Calculated properties

Task: estimate the r2SCAN result for Ge2IrRuSr (space group I-4m2, No. 119).
Answer: d_NN(Ir–Ge) 2.44 angstrom, d_NN(Ru–Ge) 2.44 angstrom and d_NN(Sr–Ge) 3.34 angstrom

Task: estimate the r2SCAN result for Ga2Mg3 (space group Immm, No. 71).
Answer: shortest Ga–Ga bond length 2.54 angstrom and d_NN(Mg–Ga) 2.72 angstrom

Q: What does r2SCAN give for CoFe3 (space group Cmmm, No. 65)?
A: The d_NN(Fe–Co) is 2.44 angstrom and the shortest Fe–Fe bond length is 2.46 angstrom.

Task: estimate the r2SCAN result for Au5Cu6Pt (space group Immm, No. 71).
Answer: d_NN(Pt–Cu) 2.66 angstrom and d_NN(Cu–Au) 2.67 angstrom

Q: What does r2SCAN give for GeIrMn (space group P-62m, No. 189)?
A: The d_NN(Ir–Ge) is 2.45 angstrom and the d_NN(Mn–Ge) is 2.67 angstrom.

Q: What does r2SCAN+rVV10 give for LaNa3Te6Y2 (space group C2/m, No. 12)?
A: The d_NN(Y–Te) is 3.09 angstrom, the d_NN(Na–Te) is 3.16 angstrom and the d_NN(La–Te) is 3.20 angstrom.

Task: estimate the r2SCAN result for Rb3CmF8 (space group I4/mmm, No. 139).
Answer: Cm–F nearest-neighbor distance 2.20 angstrom and d_NN(Rb–F) 2.82 angstrom

Task: estimate the r2SCAN result for B2Ir (space group Pmmn, No. 59).
Answer: shortest B–B bond length 1.81 angstrom and d_NN(Ir–B) 2.15 angstrom